DFT results

Calculations on rhombohedral Co2CrGaO6 (space group R3, No. 146) (+0.8% biaxial strain in the (0001) plane) with DFT (PBEsol) yield a maximum local spin moment of 2.545 μB, a median of the optical transition energies of 1.330 eV, a total energy per atom referenced to zero strain of 1.254 meV/atom and a mean biaxial stress (tension positive) of 3.053 GPa. With DFT (PBEsol), we obtain for rhombohedral MoNi3 (space group R-3m, No. 166) (on the lattice of MoPd3) (remark: doubtful: two programs disagree under PBEsol) a net magnetization of 0.3 μ_B/atom. Calculations on MnAu3Cu (space group C2/c) with hybrid DFT (HSE06) yield a calculated energy band gap of 0.0 eV. Calculations on orthorhombic Ru4Co2PtNi (space group Amm2, No. 38) with PBEsol+DMFT yield a largest long-lived d-shell local moment in the paramagnetic state of 0.784 μB, a max. instantaneous d moment of 1.650 μB and a quasiparticle mass enhancement of 1.693.